{"compound": "CuAu-ordered GaAlAs2", "space_group": "P-4m2", "system": "Se substituting for As, 1 in 16", "method": "DFT (PBEsol)", "energy of substitution [eV]": 0.4}
{"compound": "TaCd₃", "space_group": "P4/mmm, tetragonal", "system": "point defect Ti(Ta), biaxial ε_∥ = +0.5% on (001), doping level 1/8", "method": "PET-OMat-S (machine-learned potential)", "energy of substitution [eV]": -1.2}
{"compound": "In", "space_group": "I4/mmm, tetragonal", "system": "point defect Zn(In), substituted fraction x = 1/27", "method": "DFT (LDA)", "remark": "doubtful: it includes the strain energy of another functional's geometry", "energy of substitution [eV]": 0.5}
{"compound": "PdAu", "space_group": "R3̄m, rhombohedral", "system": "point defect Ag(Au), +0.8% biaxial strain in the (0001) plane (cubic {111}), 1 in 16 substituted", "method": "revPBE", "remark": "doubtful: it includes the strain energy of another functional's geometry", "energy of substitution [eV]": -0.1}